DFT results

Q: What does ωB97M-V/SMD//B3LYP-D4 with 12 explicit outer waters give for the conversion of aqueous [Cu(NH3)(H2O)4]²⁺ to [Cu(NH3)2(H2O)4]²⁺ by uptake of one NH3 (remark: this method missed its lab check; the method's mean absolute error on like measurements is 1.8 log units)?
A: The decadic logarithm of the complexation constant at 25 °C is 5.5 and the standard Gibbs free energy of reaction at 25 °C is -31.1 kJ/mol.

Q: What does DLPNO-CCSD(T)/CBS//B3LYP-D4 plus ωB97M-V/SMD solvation with no outer waters give for the aqueous equilibrium [Al(H2O)6]³⁺ + C2H4NO2⁻ ⇌ [Al(C2H5NO2)(OH)(H2O)4]²⁺ + H2O (ligand, in any protonation state: glycinate) (remark: the same calculation in ωB97M-V/SMD missed its lab check; the method's mean absolute error on like measurements is 9.5 log units)?
A: The decadic logarithm of the complexation constant at 25 °C is 19.3.

Task: estimate the LC-ωPBE-D3(BJ)/SMD//B3LYP-D4 with no outer waters result for the aqueous equilibrium [Fe(H2O)6]²⁺ + F⁻ ⇌ [FeF(H2O)5]⁺ + H2O (remark: the same calculation in ωB97M-V/SMD missed its lab check; the method's mean absolute error on like measurements is 8.8 log units).
Answer: decadic logarithm of the complexation constant at 25 °C 14.8

Q: What does ωB97M-V/C-PCM//B3LYP-D4 with no outer waters give for the aqueous equilibrium [Bi(H2O)8]³⁺ + C6H5O7³⁻ ⇌ [Bi(C6H5O7)(H2O)4] + 4 H2O (ligand, in any protonation state: citrate) (remark: the same calculation in ωB97M-V/SMD missed its lab check)?
A: The decadic logarithm of the complexation constant at 25 °C is 50.7.

Q: What does r²SCAN-D4/SMD//B3LYP-D4 with no outer waters give for the formation of [Ga(CH5N)(H2O)5]³⁺ from [Ga(H2O)6]³⁺ and CH5N in water with loss of H2O (ligand, in any protonation state: methylamine) (remark: the same calculation in ωB97M-V/SMD missed its lab check; the method's mean absolute error on like measurements is 8.8 log units)?
A: The decadic logarithm of the complexation constant at 25 °C is 6.7.

Q: What does PBE0-D3(BJ)/SMD//B3LYP-D4 with 12 explicit outer waters give for the aqueous equilibrium [Ba(H2O)9]²⁺ + Cl⁻ ⇌ [BaCl(H2O)7]⁺ + 2 H2O (remark: the same calculation in ωB97M-V/SMD missed its lab check; the method's mean absolute error on like measurements is 2.2 log units; a structure keeps a stray imaginary mode)?
A: The decadic logarithm of the complexation constant at 25 °C is -1.4.

Task: estimate the PBE0-D3(BJ)/SMD//B3LYP-D4 with no outer waters result for the complexation equilibrium [RhCl4(H2O)2]⁻(aq) + Cl⁻(aq) ⇌ [RhCl5(H2O)]²⁻(aq) + H2O (remark: the same calculation in ωB97M-V/SMD missed its lab check; the method's mean absolute error on like measurements is 8.8 log units).
Answer: decadic logarithm of the complexation constant at 25 °C 3.3

Task: estimate the ωB97M-V/C-PCM//B3LYP-D4 with no outer waters result for the conversion of aqueous [Ru(H2O)6]²⁺ to [Ru(C5H7O2)(H2O)4]⁺ with uptake of one C5H7O2⁻ and loss of 2 H2O (ligand, in any protonation state: acetylacetonate) (remark: the same calculation in ωB97M-V/SMD missed its lab check; a structure keeps a stray imaginary mode).
Answer: decadic logarithm of the complexation constant at 25 °C 22.7

Task: estimate the ωB97M-V/SMD//B3LYP-D4 with no outer waters result for the complexation equilibrium [PdCl3(H2O)]⁻(aq) + Cl⁻(aq) ⇌ [PdCl4]²⁻(aq) + H2O (remark: this method missed its lab check; the method's mean absolute error on like measurements is 8.1 log units).
Answer: decadic logarithm of the complexation constant at 25 °C 4.8 and standard Gibbs free energy of reaction at 25 °C -27.5 kJ/mol

Q: What does r²SCAN-D4/SMD//B3LYP-D4 with 12 explicit outer waters give for the aqueous equilibrium [Co(H2O)6]²⁺ + H2NSO3⁻ ⇌ [Co(H2NSO3)(H2O)5]⁺ + H2O (ligand, in any protonation state: sulfamate) (remark: the same calculation in ωB97M-V/SMD missed its lab check; the method's mean absolute error on like measurements is 1.9 log units)?
A: The decadic logarithm of the complexation constant at 25 °C is 3.7.

Q: What does ωB97M-V/SMD//B3LYP-D4 with no outer waters give for the formation of [Fe(NH2OH)3(H2O)3]³⁺ from [Fe(NH2OH)2(H2O)4]³⁺ and NH2OH in water with loss of H2O (ligand, in any protonation state: hydroxylamine) (remark: this method missed its lab check; the method's mean absolute error on like measurements is 8.1 log units)?
A: The decadic logarithm of the complexation constant at 25 °C is 5.7 and the standard Gibbs free energy of reaction at 25 °C is -32.6 kJ/mol.

Task: estimate the DLPNO-CCSD(T)/CBS//B3LYP-D4 plus ωB97M-V/SMD solvation with no outer waters result for the solution equilibrium [Co(H2O)6]^3+ + C2H8N2 <=> [Co(C2H8N2)(H2O)4]^3+ + 2 H2O with water as the solvent (ligand, in any protonation state: ethylenediamine) (remark: the same calculation in ωB97M-V/SMD missed its lab check; the method's mean absolute error on like measurements is 9.5 log units).
Answer: decadic logarithm of the complexation constant at 25 °C 32.2